luzonite-type Ga3AlAs4, point defect Au_Ga, ordered alloy by HSE06 (remark: spin-orbit coupling matters here, and is left out; less sure for a partly filled d or f shell) → double acceptor level (-1/-2) above Ev 0.81 eV, double acceptor level (-1/-2) below Ec 0.86 eV
hydroxylated (0001) slab of wurtzite ZnO (bridging OH: 5.6 nm⁻²), intact adsorbed SiF4, surface coverage 0.92 nm⁻² by r2SCAN on r2SCAN+rVV10 geometries (remark: the slab has an unscreened polarization field; a bond of the surface opens) → ΔE_vac (adsorbate-covered minus adsorbate-free surface) 1.49 eV
a single Nb adatom at a close-packed step of Rh(100) by r2SCAN+rVV10 (remark: this method missed its lab check on metal adatoms; the program warned about an electronic state; the slab's magnetism may be an artefact) → E_ads(step foot) relative to the gas-phase atom (negative = exothermic) -8.106 eV
bare AlN(10-10) surface, F atom (in C5H2F5O2; bonded to C; one of 4 alike) of reacted hexafluoroacetylacetone (enol) (split into C5H2F5O2 (on Al and N) and F (on Al)), surface coverage 1.08 nm⁻² by r2SCAN ΔSCF on r2SCAN+rVV10 geometries (remark: not checked against measurements; other products may be lower) → F 1s chemical shift relative to F bonded to C in gas-phase Hhfac, mean over 6 alike atoms -1.07 eV, initial-state part of the F 1s shift (relative to F bonded to C in gaseous Hhfac, a mean over 6 such atoms) 0.12 eV, final-state (screening) part of the F 1s shift (relative to F bonded to C in gaseous Hhfac, a mean over 6 such atoms) -1.19 eV
CaF2(111), reaction Ca(Me2amd)2* → Ca vacancy + Ca(Me2amd)2(g) (Me2amd = N,N'-dimethylacetamidinate) at a top Ca atom (originally bonded to 7 F), surface unit cell of 1.52 nm² by rev-vdW-DF2//r2SCAN+rVV10 (remark: not checked against measurements; a state may be metastable) → energy change on desorption of the etch product 4.05 eV
adsorbed PH3 on bare Ru(10-10), intact molecule, surface coverage 1.09 nm^-2 by r2SCAN+rVV10 (remark: at best metastable, as a reacted form is lower in r2SCAN+rVV10) → adsorption-induced deformation energy of the surface 0.03 eV, adsorbate contribution to the deformation energy 0.04 eV, interaction term of the adsorption energy, with adsorbate and surface in their deformed geometries -1.99 eV, nonlocal dispersion component of E_ads -0.24 eV, change in zero-point energy upon adsorption 0.08 eV, maximum harmonic frequency of the adsorbate 2391 1/cm
α-cristobalite SiO2(101) surface with 4.9 single silanol groups per nm², band of the bend of OH bonded to Si (one mode per cell) at the reacting site after the step O-HfCl(OH)2* + H2O → O-Hf(OH)3* + HCl (earlier: HfCl4 binds at O-H and loses Cl as HCl, then H2O replaces the grafted group's Cl with OH, releasing HCl (twice)), 1.6 nm² supercell by r2SCAN+rVV10 (remark: not checked against measurements; the product may have lower forms) → IR intensity per cell from the dynamic dipole normal to the surface 31 km/mol
orthorhombic Sb2Se3 (Pnma), interstitial B by r2SCAN+rVV10 → Bader charge of the B atom in charge state +3 0.81 e, Bader charge of the B atom in charge state +1 0.51 e, Bader charge of the B atom in charge state -1 0.51 e
reaction ZrI4* + Al* → ZrI3* + AlI* on Al-terminated D023-ZrAl3(110) by r2SCAN+rVV10//rev-vdW-DF2 (remark: this method puts whole depositions too far uphill) → energy of reaction with all species adsorbed separately 0.49 eV
pristine (111) facet of Ir, ordered monolayer of the thiol C6HF5S (R-SH → RS* + ½ H2, R = pentafluorophenyl) by BEEF-vdW on rev-vdW-DF2 geometries (remark: this kind of calculation missed its lab check; at one density or more, a ring has leant over, and binds through its carbons) → grafting density σ with minimum energy per molecule (σ = 2.62, 3.14 or 3.93) 3.93 molecules/nm²
free-standing (010) slab of polar orthorhombic (Pca21) Hf0.5Zr0.5O2 with 6 cation layers, polar axis c, Hf and Zr in alternate planes, 2×1 cell, bare, doped with 2 La for Hf and 1 O vacancy per 53 Å² cell, dopants in the outermost cation layer by one-shot HSE06 on r2SCAN+rVV10 orbitals and geometries (remark: not checked against measurements; includes a lasting rearrangement of the host) → ΔE_sol(La) (hex. La2O3 in, monoclinic HfO2 out) -0.563 eV per La
a-TiSi2O6, one N2 molecule, deepest energy well in a single cell, centered 3.13 Å from the closest atom of the undisturbed matrix, with a closest contact of 3.10 Å between N and O by PBE0-D3(BJ) on r2SCAN+rVV10 geometries (remark: not checked against measurements; a learned potential made the glass) → E_sol (vs. free gas, < 0 if bound) -0.31 eV
a single Cr adatom on Si(100)-(2×1), with one Cl on each dimer atom by transition-state theory on r2SCAN+rVV10 (remark: this method missed its lab check on barriers; the adatom is metastable, as it's lower once it enters or rearranges the surface; may depend on the cell and k-mesh) → single-path hopping rate in the most favourable direction at 25 °C 5.2e+08 s⁻¹, single-path hopping rate in the most favourable direction at 100 °C 2.3e+09 s⁻¹, single-path hopping rate in the most favourable direction at 250 °C 1.3e+10 s⁻¹, single-path hopping rate in the most favourable direction at 400 °C 3.2e+10 s⁻¹
cubic Y2O3 (Ia-3), Al on Y's site, charge +1, spin 1/2, on the Y site with 6 O at a mean 2.28 Å, about C1 symmetry by r2SCAN on HSE06 geometries → total aluminum spin population -0.01 electrons, total oxygen spin population 1.04 electrons, total yttrium spin population -0.03 electrons
amorphous Ga-Zn-O with Ga:Zn = 5:1, Ga atom (with a share of the trapped electrons; neighbours O at 1.92, 1.95 and 2.04 Å; nearest metal Ga at 2.52 Å; 1.59 Å from the defect) at an O vacancy (charge 0; the missing O was bonded to 2 Ga and 1 Zn; nearest metals Ga at 1.2 Å, Ga at 1.6 Å, Zn at 2.5 Å, Ga at 3.1 Å and Ga at 3.3 Å) by LAK on r2SCAN geometries (remark: such values missed their lab check; a learned potential made the glass) → nuclear quadrupole coupling constant C_Q of ⁷¹Ga -27.6 MHz, ηQ 0.46
orthorhombic Hf0.5Zr0.5O2 sandwiched between two TiN(111) electrodes with 5.6 extra O/nm², Hf atom (bonded to 6 O at 1.91 to 2.25 Å and 1 Cl at 2.42 Å; bonded to the added Cl; 3.0 Å into the orthorhombic Hf0.5Zr0.5O2 from the electrode's outer plane that the polarization points towards) at Cl on O's site (1.5 Å into the orthorhombic Hf0.5Zr0.5O2 from the electrode's outer plane that the polarization points towards) in a stack by r2SCAN ΔSCF (remark: atoms' shifts narrowly missed their lab check; one small model of the interface; the oxide has a head-to-head domain wall; without the defect, a final state screened by an electron from the metal, up to 1 eV under the poorly screened one; a final state screened by an electron from the metal, up to 1 eV under the poorly screened one; the frozen core made Hf's shifts 21% too large in test molecules) → Hf 4f CLS vs. the same atom with the defect absent -0.14 eV
rutile TiO2 supercell (16 formula units) with 3 Sb and 1 Li substituting for Ti atoms, lowest-energy arrangement identified, unstressed, C2, a ≤ b in the ideal rutile setting, single-domain constant-strain response at 0 K by LDA (remark: the same calculation in r2SCAN+rVV10 missed its lab check; the rutile cell can't hold a distortion that may lower it; functionals disagree over twofold along one direction; undoped rutile TiO2 comes out much too soft) → smallest eigenvalue of the static dielectric tensor 59.1, middle principal value of the diagonalised static permittivity tensor 84.2, largest principal static dielectric constant 124
amorphous In-Ga-O with In:Ga = 1:2, Ga atom (neighbours O at 1.86, 1.92, 2.11 and 2.25 Å; H at 1.53 Å; nearest metal Ga at 2.85 Å; 1.53 Å from the defect) at an O vacancy holding two H (charge 0; as two H on metals; the missing O was bonded to 2 In and 1 Ga; nearest metals Ga at 1.9 Å, Ga at 2.7 Å, In at 2.9 Å, Ga at 3.2 Å and In at 3.3 Å) by HSE06 ΔSCF on r2SCAN geometries (remark: not checked against measurements; a learned potential made the glass) → ΔBE(Ga 2p) relative to the Ga mean in the defect-free film -0.06 eV
an O vacancy with added NH near the interface of amorphous HfO2 on amorphous InGaZn4O7, 0.6 Å into the amorphous InGaZn4O7 from interface 1 by r2SCAN (remark: one site in one model; a metastable level in HSE06; the glass itself may hold the carrier; the passivant doesn't stay bonded at the defect; includes a wider rearrangement of the stack; an unsure charge correction; its depth differs with its charge; the same calculation in HSE06 missed its lab check) → thermodynamic transition level ε(+6/+5) relative to the valence band maximum of amorphous InGaZn4O7 1.20 eV
TiN(111) with a full monolayer of NH in the next-layer N positions, reaction N-H* + SiH3(NiPr2) → N-SiH3* + HNiPr2 (first ligand exchange), surface cell area 0.93 nm² by r2SCAN+rVV10 (remark: this method missed its lab check on barriers) → Ea (relative to the adsorbed state) 1.54 eV, transition-state energy relative to the separated reactants 0.99 eV, ΔE‡_rev (adsorbed products) 2.27 eV, maximum uphill energy along the full pathway through desorption, from any state to any later one 1.54 eV
zinc- and germanium-codoped wurtzite AlN, with 16.7% and 16.7% of cation sites occupied, respectively, σ = 0, Al32Zn8Ge8N48 SQS (one configuration), homogeneous P reversal, wurtzite → h-BN-like → inverted wurtzite by r2SCAN+rVV10 → mean anion–cation relative displacement 1.226 Å, average effective charge carried by an anion during switching -2.97 e
TiSi2 (Fddd), palladium atoms randomly occupying titanium lattice sites, 36% of Ti sites, equivalent to 11.9 per 100 total lattice sites, no thermal vibrations, isotropic average by r2SCAN + Kubo-Greenwood on PBEsol geometries → electrical resistivity in the T → 0 limit 208 uOhm cm, residual electrical resistivity normalized by defect concentration 17 μΩ cm per % of sites
Mo2C (Pbcn), ζ-Fe2N-type (a < c < b), shear on the (010) plane in the [100] direction, all other stress components relaxed by r2SCAN → strain normal to the shear plane at 1.4% shear strain 0.0 %, strain normal to the shear plane at 3.5% shear strain 0.0 %, strain normal to the shear plane at 7% shear strain 0.1 %, strain normal to the shear plane at 10.5% shear strain 0.2 %, strain normal to the shear plane at 14% shear strain 0.1 %
W(110) surface with a 1/2 ML (2×1) oxygen overlayer in threefold sites, C atom (in C5MoO5; bonded to O and Mo; one of 5 alike) of reacted Mo(CO)6 (split into C5MoO5 (on O) and CO (on W)), surface coverage 0.88 nm⁻² by RPBE ΔSCF on r2SCAN+rVV10 geometries (remark: its lab check passed, but had no case like this; other products may be lower) → C 1s core-level binding energy relative to EF (calibrated against one experimental peak) 285.90 eV